DFT results

| crystal | symmetry | case | lab value | method | remark | result |
|---|---|---|---|---|---|---|
| Sr₂MgTe₃ | P3̄m1 | P-3m1 order with 17% unlike pairs | - | AM05 | doubtful: it includes the strain energy of another functional's geometry | relative energy vs. the P3̄m1 ordering with 33% heteroatomic pairs 4.042 meV/atom |
| LiLa₂FeO₆ | R3̄ | -3% biaxial strain in the (11-20) plane | - | DFT (r2SCAN) | not the ground state; doubtful | effective mass of electrons 1.41 m_e |
| InF3 | R-3c | +1.5% biaxial strain in the (0001) plane | unstrained InF3 (VF3 type, R-3c): a = 5.419, c = 14.43 Å | DFT (PBEsol) | doubtful | cell length a 5.425 angstrom; cell parameter along the c axis 14.42 angstrom |
| C₂H₈ClN₅O | P1̄ | -3% uniaxial strain along [001] | - | r2SCAN+D3(BJ) | doubtful | hole effective mass mh* harmonically averaged over directions 4.095 m_e |